DFT results

## conversion of adsorbed Mo((CH3)3CN)2(N(CH3)2)2 into Mo(CH3C(CH2)(CH3)N)((CH3)3CN)(N(CH3)2)2* plus adsorbed H on Mo(321), NH precoverage 9.0 nm⁻², simulation cell of 1.67 nm² in the surface plane
harmonic transition-state theory on RPBE//rev-vdW-DF2 results
remark: the barrier may be far too high, as the path may not begin at the reactant's lowest pose; the search may have missed a lower arrangement of the layer; any barrier to entering the layer is left out; may be too fast, as any rise to the separated fragments isn't counted
log10 γ (reaction probability per gas-phase collision with the surface, no blocking by the layer, 300 °C): -27.7